compound, system, functional, remark, length of the shortest nitrogen–aluminum bond [Å], length of the longest nitrogen–aluminum bond [Å], distance from surface N to the bonded W atom of the adsorbate [Å]
AlN(10-10) (clean surface), "surface N atom (bonded to 3 Al, and to W of the adsorbate; 0.1 Å above the adsorbate-free surface's top heavy atom) beside intact adsorbed WF6, coverage 1.08 × 10¹⁴ cm⁻²", r²SCAN+rVV10, "partly dissociated, with a bond stretched by over 18%; at best metastable, as a reacted form is lower", 2.00, 2.07, 1.86